With r²SCAN, we obtain for TiWCr2 in Fm-3m a plasma energy of 5.59 eV, a r.m.s. Fermi speed of 4.32 ×10⁵ m/s, a product of resistivity and mean free path of 7.35 ×10⁻¹⁶ Ω m² and a transport spin polarisation of -56 %. Calculations on eta-Ti3N2 with r²SCAN yield an interband part of Im ε(ω) at a photon energy of 3 eV of 11 and an interband part of Im ε(ω) at a photon energy of 5 eV of 5.6. Calculations on C3H14F2N2O13S2U2 in P21 with r2SCAN+rVV10 yield a density of states effective mass for electrons of 27 m_e, an electron effective density of states (Nc) at room temperature of 3.5e+21 cm^-3, an energy difference between the first and second conduction bands of 0.00 eV, a valence-band hole effective mass of 24 m_e, a hole effective mass parallel to the layers of 16 m_e and a density-of-states mass m_d* for holes of 9.6 m_e. Calculations on Sr2Ni3GaGe4 in P-4m2 with r²SCAN yield a mean Bader effective charge Q_B of Sr of 1.35 e, a mean Bader effective charge Q_B of Ni of -0.39 e, a mean Bader effective charge Q_B of Ga of 0.12 e and a mean Bader effective charge Q_B of Ge of -0.41 e.